- the gas-phase abstraction Ti(CH3)Cl3 + SiCl3 → Ti(CH3)Cl2 + SiCl4: transition-state theory with Eckart tunneling on ωB97M-V//ωB97X-D3(BJ) (remark: not checked against measurements) log₁₀ reaction probability per collision (100 °C, high-pressure limit) -6.9, log₁₀ reaction probability per collision (200 °C, high-pressure limit) -6.8, log₁₀ reaction probability per collision (300 °C, high-pressure limit) -6.7, log₁₀ reaction probability per collision (400 °C, high-pressure limit) -6.6
- Pca2_1 Hf0.5Zr0.5O2 (001) slab in vacuum (8 cation layers), polar axis: c, ordering: alternate Hf and Zr planes, cell area: 26 Å², adsorbed per face: 2 H2O/cell, positive-to-negative face transfer: 1 H⁺/cell: HSE06 on r2SCAN+rVV10 geometries (remark: not checked against measurements; rough, as the bare film leaves this phase) cumulative H2O adsorption energy per cell on the initially bare film (negative if energetically favoured) -4.530 eV
- amorphous InGaZnO_x (In/Ga/Zn molar ratio 3/1/1), O atom (bonded to 2 In and 1 Ga; 2.86 Å from the defect) at an O vacancy (charge +2; the missing O was bonded to 3 In and 1 Zn; nearest metals Zn at 2.1 Å, In at 2.3 Å, In at 2.4 Å, In at 2.6 Å and Ga at 3.8 Å): r2SCAN meta-GGA (remark: not checked against measurements; a learned potential made the glass; without the cell's charged background, about 0.2 eV higher per unit of positive charge; with the core hole its sign may differ) O 1s XPS binding energy shift (initial-state approximation) referenced to the mean of all O sites in the defect-free film 0.02 eV, O 1s binding energy shift in the initial-state approximation, relative to the same atom without the defect 0.21 eV
- W substituting for Al at the coincidence interface of NiAl(110) with Ru(0001), one solute atom per 0.93 nm², matched at 8:15 surface cells, rotated by 30°, Ru strained by -0.2% and -2.2%: r2SCAN meta-GGA (remark: this method missed its lab check; an idealized interface, with no sites tried inside the Ru; the conductor would break within itself first) Δ(2γ_int) per solute atom in the Rice-Wang model, solute on the Ru fracture surface (negative = embrittling) 2.54 eV, areal change in interface separation energy caused by the solute, solute left on the Ru surface 0.44 J/m^2
- Ru(NH2)2F3 + NH3 → Ru(NH2)3F2 + HF (gas-phase protonolysis): transition-state theory with Eckart tunneling on PW6B95-D3(BJ)//ωB97X-D3(BJ) (remark: the same calculation in ωB97M-V missed its lab check on rates) log10 k_HPL at 100 °C (k in cm³/molecule/s) -15.3, log10 k_HPL at 200 °C (k in cm³/molecule/s) -14.9, log10 k_HPL at 300 °C (k in cm³/molecule/s) -14.6, log10 k_HPL at 400 °C (k in cm³/molecule/s) -14.4
- α-cristobalite SiO2(101) surface with 4.9 single silanol groups/nm², reaction O-SiH(NMe2)2* + H2O → O-Si(NMe2)2(OH)* + H2 (co-reactant's ligand exchange; following O-H* + SiH(NMe2)3 → O-SiH(NMe2)2* + HNMe2; the grafted Si is bonded to one O of the surface), computational cell spanning 1.63 nm^2: RPBE//r2SCAN+rVV10 (remark: r2SCAN+rVV10 missed its lab check on barriers; a higher saddle may lie on the way) Ea (from the adsorbed state) 1.85 eV, transition state energy ETS referenced to the non-interacting reactants 1.49 eV, reverse activation energy relative to the adsorbed products 1.60 eV
- bare amorphous HfO2, recoil ejection of Hf from the surface, kick along the outward normal to the Hf atom, which has 5 Hf-O bonds to the surface and lies 1.85 Å below the highest atom, 1.19 nm² cell at 0 K, one trajectory after a recoil of 19.41 eV: r2SCAN molecular dynamics (remark: may be off, as the trajectory didn't conserve energy well; a learned potential made the glass) emission angle θ with respect to the surface normal as the HfO2 comes clear 51 deg, parallel kinetic energy E∥ of HfO2 on clearing the surface 1.12 eV, rovibrational kinetic energy of HfO2 as it clears the surface 0.86 eV, lattice kinetic energy as the departing HfO2 clears the slab 4.65 eV, largest slab-atom displacement at the moment the ejected HfO2 comes clear 0.69 Å
- Si DB with two Si and one O nearest neighbours near the interface of Si(001)/SiO2/HfO2:La, 0.5 Å into the Si from interface 1, the upper (001) face of Si against SiO2, total charge 0, reaction: Si-H → bare Si + H in a nearby bond: r2SCAN meta-GGA (remark: one path at one site in one model; the same calculation in HSE06 missed its lab check) activation barrier in the forward direction 2.86 eV, reverse reaction barrier 0.63 eV, energy of reaction (final minus initial state) 2.23 eV
- bare Ag(111), ordered monolayer of the phosphonic acid C12H27O3P (R-PO(OH)2 → RPO3* + H2, R = dodecyl), 3.97 molecules per nm², 2 per cell: rev-vdW-DF2 (remark: not checked against measurements) average reaction energy per adsorbate (uncoated surface and gas as reference, negative = favourable) -0.61 eV, areal reaction energy ΔE/A (uncoated surface and gas as reference, ΔE < 0 favorable) -2.4 eV/nm², work function Φ of the uncoated substrate 4.80 eV
- InP (F-43m), Mg on In's site at the In core of the 30° Shockley partial, Burgers vector 1/6⟨112⟩, line along ⟨110⟩, glide plane (111), core structure: glide set, with its core atoms paired along the line, one defect per 16.7 Å of line: HSE06 on r2SCAN geometries (remark: the same calculation in r2SCAN missed its lab check in Si; includes the potential of a charged line, which depends on the cell) binding energy of the defect to the dislocation, positive for attraction, Fermi level 65% of the way from VBM to CBM, charge state +1 at the core vs -1 in the bulk 0.58 eV, defect–dislocation binding energy for q = -1, positive for attraction 0.04 eV
- three-step thermal ALD of Ru on Ru(10-15) using Ru(EtCp)(DMPD), then O3, then H2, doses: 10 Pa for 2 s then 100 Pa for 10 s then 100 Pa for 10 s, with 5 s purges, dmpd: 2,4-dimethylpentadienyl: a mean-field microkinetic model on rev-vdW-DF2 (worse than guessing on published processes) (remark: this model missed its lab check; every site acts as a step edge in the model; the precursor already loosens a ligand as it lands; the model has no sink for the precursor's carbon, so any that stays limits growth; no growth of Ru; that may be false, as this functional puts deposition too far uphill) net growth per cycle of ruthenium at a deposition temperature of 100 °C 0.00 atoms/nm²
- perovskite-phase SrZrO3 with 1 gallium and 1 tantalum co-substituted for zirconium in every 8 formula units, lowest-energy arrangement found, stress-free relaxation, SG P-1, pseudocubic axes chosen so a ≤ b ≤ c, single domain at 0 K with strain fixed: GGA-PBEsol (remark: the same calculation in r2SCAN+rVV10 missed its lab check) mean static relative permittivity 40.3, εa(0) 39.3, static dielectric tensor component εbb 36.8, static permittivity εc 44.8
- 4H-SiC (P63mc), C on Si's site next to Ge on Si's site, 4H polytype, charge 0, on the Si site with 4 C at 1.89 to 1.90 Å and the Si site with 4 C at 1.88 to 1.89 Å, atom: C with 4 C at 1.65 to 1.68 Å, part of the defect: r2SCAN meta-GGA ground-state partial charge on carbon from Bader analysis 0.10 e
- antipolar Pbca phase of Hf0.25Zr0.75O2 with Ga substituted on 12.5% of the cation sites and 3.12% of the O sites vacant for charge compensation, zero stress, one Zr21Hf7Ga4O62 special quasirandom structure (SQS): r2SCAN meta-GGA (remark: not checked against measurements; the polar phase is strongly distorted) energy relative to the polar orthorhombic Pca2_1 phase 26.2 meV per formula unit
- ZB GaAs, Ti-for-Ga substitution, charge 0, spin 1/2, about D2d symmetry, nucleus: As with 3 Ga at 2.45 to 2.46 Å and 1 Ti at 2.51 Å, 2.51 Å from the atom with the most spin, mean of 4 alike: HSE06 hybrid DFT (remark: the isotropic part lacks core polarization; in a test radical the isotropic part was over 25% off the all-electron value) smallest-magnitude principal value of the ⁷⁵As hyperfine tensor -40.8 MHz, ⁷⁵As hyperfine principal component A2 (ordered by magnitude) -43.8 MHz, ⁷⁵As hyperfine principal component Azz (largest in magnitude) -57.8 MHz
- solution-phase Si–Cl scission by HF (halogen-etched silicon model cluster Si(SiH3)3–Cl, water as solvent), associative pathway, 4 additional explicit waters, etchant concentration 1 mol/L: LC-ωPBE-D3(BJ)/SMD//B3LYP-D4 (remark: this method missed its lab check; the change with temperature is unreliable) per-bond log10 TST rate (rate in s⁻¹) for 1 M etchant at T = 80 °C 4.3
- rutile SnO2, clean (110) surface, ordered monolayer of the carboxylic acid C7H6O2 (R-COOH → RCOO* + H*, R = phenyl, H* on a surface anion), packing density 2.33 molecules/nm², 1 per supercell: optB88-vdW on rev-vdW-DF2 geometries (remark: not checked against measurements; sensitive to the slab's thickness) average reaction energy per adsorbate (uncoated surface and gas as reference, negative = favourable) -2.86 eV
- CH3 adsorbed on Al-terminated γ-TiAl(110) precovered with 4.4 N(CH3)2 per nm², 1.37 nm² cell: rev-vdW-DF2 nearest-neighbour C_ads–Al_surf distance 2.03 Å, longest carbon-hydrogen bond length in the adsorbate 1.10 Å
- amorphous In-Ga-Zn oxide (In:Ga:Zn = 4:1:1), In atom (with a share of the trapped electrons; neighbours O at 2.08, 2.15 and 2.16 Å; nearest metal Zn at 2.74 Å; 1.78 Å from the defect) at an O vacancy with one H 4.2 Å away (charge -1; as H on metal; the missing O was bonded to 1 In and 2 Ga; the metals nearest to the vacant site are Zn at 1.7 Å, In at 1.8 Å, In at 2.3 Å, In at 2.4 Å and Ga at 3.5 Å): r2SCAN meta-GGA (remark: a learned potential made the glass; metals trap two of the electrons, and in HSE06 such forms are almost never as stable as charge +1) Δns in the atomic sphere relative to the same atom without the defect 0.12
- bixbyite-structure In2O3(111) surface hydroxylated with 3.4 bridge-bonded OH per nm², reaction O-H* + InCl3 → O-InCl2* + HCl (first ligand exchange), 1.78 nm² simulation cell: r2SCAN+rVV10 (remark: this method missed its lab check on barriers; a barrierless path may exist; a higher saddle may lie on the way; the saddle may be that of another motion) activation barrier from the adsorbed state 1.76 eV, relative energy of the transition state (zero = separated reactants) -1.06 eV, maximum uphill energy along the full pathway through desorption, from any state to any later one 2.26 eV
- cubic BN (F-43m) with Si/(Si+B) = 3.12% (2.7×10²¹ cm⁻³), regularly spaced neutral dopants, constrained to the pristine r2SCAN cell, no SO coupling: TASK on r2SCAN geometries (remark: not checked against measurements) number of conduction electrons per impurity atom 1
- sapphire (Al2O3), vacancy-Ga pair (v_Al–Ga_Al), charge -1, spin 1, about C1 symmetry, nucleus: O with 4 Al at 1.86 to 2.01 Å, 2.5 Å from the atom with the most spin: HSE06 hybrid DFT (remark: the sign means little, as η is near 1) CQ(¹⁷O) -0.97 MHz, asymmetry parameter of the electric-field-gradient (EFG) tensor 0.97
- interstitial H at the Σ3 (112)[1-10] symmetric tilt grain boundary in diamond-cubic Si, charge -1, one solute atom per 1.45 nm²: GGA-PBEsol (remark: not checked against measurements; no finite-size charge correction) energy change on moving the solute from an interstitial site in bulk Si to the most stable segregation site -0.47 eV
- pristine GaN(10-10), surface N atom (bonded to 3 Ga, and to Al of the adsorbate; level with the adsorbate-free surface's top heavy atom) beside reacted AlMe2(OiPr) (split into C4H10AlO (on Ga and N) and CH3 (on Ga)), adsorption density 1.01 nm⁻²: r2SCAN ΔSCF on r2SCAN+rVV10 geometries (remark: its lab check passed, but had no case like this; other products may be lower) binding energy Eb of the nitrogen 1s level with respect to the vacuum level of the surface without adsorbates (calibrated to one measured line) 401.52 eV, N 1s relative binding energy (substrate line set to zero) -0.27 eV, ΔBE_initial(N 1s) vs. substrate peak -0.50 eV, N 1s final-state shift vs. the substrate line 0.23 eV
- Cu solute atom at a CSL interface of Ir(111) and Ti(0001), 1 solute per 1.02 nm², 16:13 surface unit cell match, twist angle 13.9°, Ti strain 2.7% and 2.7%: r2SCAN meta-GGA (remark: this method missed its lab check; an idealized interface, with no sites tried inside the Ti; the interface's composition is only metastable; a lower structure may exist; the conductor would break within itself first) Δ(2γ_int) per solute atom in the Rice-Wang model, solute on the Ir fracture surface (negative = embrittling) -0.10 eV, areal change in interface separation energy caused by the solute, solute left on the Ir surface -0.02 J/m^2
- gaseous SnH3(SiH3), name: trihydrido(silyl)tin: binary-encounter-Bethe (BEB) theory on G0W0 levels//ωB97X-D3(BJ) (remark: this method missed its lab check) maximum total electron ionization cross section σ_max 10.3 Å²
- the reaction Mo(NH2)(PF3)2* → Mo(PF3)2* + NH2* on Mo/N-terminated β-Mo2N(001): rev-vdW-DF2 (remark: this method puts whole depositions too far uphill) reaction energy relative to isolated adsorbed species, without coadsorbate interactions 0.21 eV
- bare Ge(100), with buckled dimers (p(2×2)), reaction MeOH → OMe* + H* (dissociative adsorption), 1.28 nm² cell: rev-vdW-DF2//r2SCAN+rVV10 (remark: not checked against measurements) E_ads before reaction (negative = bound) -0.68 eV, E_rxn (product vs. separated reactants) -0.92 eV, reaction energy at the most stable site found, from separated reactants to product -1.09 eV
- the product complex of the gas-phase ligand exchange BHBr2 + BH3 → BH2Br + BH2Br, singlet: ωB97X-D3(BJ) S − ΣS(free reactants) at 298 K, 1 bar -154.2 J/(mol K), B–B distance (additional bond between the reactants) 1.76 Å, Mayer bond order of the additional B–B bond between the two reactants 0.39, B–H distance for the extra bond between the two reactants 1.32 Å, Mayer bond order of the extra boron–hydrogen bond connecting the two reactant fragments 0.48, Hirshfeld fragment charge (first reactant) -0.03 e
- reaction Rh(C2H4)2(acac)* → Rh(CH3C(O)CHC(CH2)O)(C2H4)2* + H* on Rh(211) precovered with 7.3 CO per nm², 1.78 nm² cell, acac: acetylacetonate: harmonic transition-state theory on RPBE//rev-vdW-DF2 (remark: may be too fast, as any rise to the separated fragments isn't counted; the reactant is unbound in this method, so this means little) log10 of the forward rate coefficient in s⁻¹ at 200 °C -9.1, log10 of the forward rate coefficient in s⁻¹ at 300 °C -5.4, log10 of the forward rate coefficient in s⁻¹ at 400 °C -2.9
- hafnon (HfSiO4), Cu-for-Hf substitution, charge -2, spin 1/2, about C2v symmetry, nucleus: Hf with 8 O at 2.01 to 2.30 Å, 3.57 Å from the atom with the most spin, mean of 2 alike: r2SCAN on HSE06 geometries atomic spin population (Voronoi partitioning) -0.001 electrons
- Nb_5 on clean β-Si3N4(0001), lowest total energy among the structures sampled, no cluster-surface reaction: r2SCAN+rVV10 (remark: this method missed its lab check; includes a change of depth between the clusters; the surface is metastable, as it has a lower form; the flat form isn't level) energy to split into supported clusters of 3 and 2 atoms -0.02 eV